Calculated properties

Y at the coincidence interface of Cu(111) with β-Si3N4(0001), most stable site, one solute atom per 0.50 nm², matched at 9:1 surface cells, rotated by 0°, Si3N4 strained by -0.3% and -0.3% by r²SCAN (remark: an idealized interface, with no sites tried inside the Si3N4) => distance from the Y solute to the nearest N atom 2.39 angstrom, distance from the Y solute to the nearest Cu atom 2.68 angstrom, distance from the Y solute to the nearest Si atom 2.94 angstrom, Bader charge of the Y solute 1.92 e, on-site moment of the Y solute by Hirshfeld population analysis 0.00 μB, V$_{Voronoi}$ of the Y solute 15.8 Å³